Calculated properties

amorphous InGaZnO4, O atom (bonded to 1 Ga and 2 Zn; 3.46 Å from the defect) at an O vacancy (charge +2; the missing O was bonded to 1 Ga and 2 Zn; nearest metals Zn at 2.3 Å, Zn at 3.0 Å, Ga at 3.4 Å, Zn at 3.5 Å and Ga at 3.6 Å); r2SCAN (remark: such values missed their lab check; a learned potential made the glass; includes a lasting rearrangement of the glass); ¹⁷O quadrupole coupling constant (C_Q) 4.28 MHz; EFG asymmetry parameter η 0.51